| formula | system | theory | remark | result |
|---|---|---|---|---|
| Ti-substituted SrTiO$_{3}$ perovskite (1 Ti replacing Sr, 1 Sr vacancy, 8-f.u. cell) | lowest arrangement found, stress-free, space group P1 | r²SCAN+rVV10 | not checked against measurements; functionals give different space groups | mean strontium–ligand distance 2.663 Å; minimum Sr bond distance d$_{min}$ 2.422 Å; effective coordination number (ECN) of strontium 9.9; maximum displacement d$_{max}$ of Sr from its ideal site 0.42 Å; mean titanium–ligand distance 1.929 Å; minimum Ti bond distance d$_{min}$ 1.779 Å |
| perovskite polymorph of SrSnO$_{3}$ | (001) film at -3% biaxial strain, space group I4/mcm | r²SCAN+rVV10 | not checked against measurements | mean strontium–ligand distance 2.680 Å; minimum Sr bond distance d$_{min}$ 2.562 Å; effective coordination number (ECN) of strontium 8.9; maximum displacement d$_{max}$ of Sr from its ideal site 0.00 Å; mean tin–ligand distance 2.034 Å; minimum Sn bond distance d$_{min}$ 2.014 Å |
| RP-structured Sr$_{4}$Ti$_{3}$O$_{10}$ | (001) film at -1% biaxial strain, space group Cmce | r²SCAN+rVV10 | not checked against measurements | mean strontium–ligand distance 2.691 Å; minimum Sr bond distance d$_{min}$ 2.482 Å; effective coordination number (ECN) of strontium 10.2; maximum displacement d$_{max}$ of Sr from its ideal site 0.03 Å; mean titanium–ligand distance 1.943 Å; minimum Ti bond distance d$_{min}$ 1.928 Å |
| perovskite SrTiO3 | (110) film clamped to the lattice of LaNiO3, space group Imm2 | r²SCAN+rVV10 | not checked against measurements | mean strontium–ligand distance 2.695 Å; minimum Sr bond distance d$_{min}$ 2.557 Å; effective coordination number (ECN) of strontium 11.2; maximum displacement d$_{max}$ of Sr from its ideal site 0.02 Å; mean titanium–ligand distance 1.936 Å; minimum Ti bond distance d$_{min}$ 1.915 Å |
| perovskite polymorph of SrHfO$_{3}$ | (111) film at +2% biaxial strain, space group P21/c | r²SCAN+rVV10 | not checked against measurements | mean strontium–ligand distance 2.718 Å; minimum Sr bond distance d$_{min}$ 2.544 Å; effective coordination number (ECN) of strontium 8.4; maximum displacement d$_{max}$ of Sr from its ideal site 0.18 Å; mean hafnium–ligand distance 2.092 Å; minimum Hf bond distance d$_{min}$ 2.086 Å |
| perovskite-type SrHfO$_{3}$ with 2 Sc on the Hf sublattice and 1 vacancy on the O sublattice per 8 formula units | lowest arrangement found, stress-free, space group Pm | r²SCAN+rVV10 | not checked against measurements | mean strontium–ligand distance 2.687 Å; minimum Sr bond distance d$_{min}$ 2.498 Å; effective coordination number (ECN) of strontium 7.9; maximum displacement d$_{max}$ of Sr from its ideal site 0.19 Å; mean hafnium–ligand distance 2.077 Å; minimum Hf bond distance d$_{min}$ 2.056 Å |
| perovskite SrHfO$_{3}$ with 1 Sc substituting for Hf and 1 H interstitial per 8 formula units | lowest arrangement found, stress-free, space group P1 | r²SCAN+rVV10 | not checked against measurements | mean strontium–ligand distance 2.679 Å; minimum Sr bond distance d$_{min}$ 2.474 Å; effective coordination number (ECN) of strontium 8.1; maximum displacement d$_{max}$ of Sr from its ideal site 0.27 Å; mean hafnium–ligand distance 2.079 Å; minimum Hf bond distance d$_{min}$ 1.978 Å |
| (La, Al) co-substituted perovskite SrTiO$_{3}$ (1 La on Sr sites and 1 Al on Ti sites per 4 formula units) | lowest arrangement found, (111) film at +2% biaxial strain, space group P1 | r²SCAN+rVV10 | not checked against measurements; for one orientation of the dopants | mean strontium–ligand distance 2.735 Å; minimum Sr bond distance d$_{min}$ 2.591 Å; effective coordination number (ECN) of strontium 11.2; maximum displacement d$_{max}$ of Sr from its ideal site 0.08 Å; mean lanthanum–ligand distance 2.679 Å; minimum La bond distance d$_{min}$ 2.592 Å |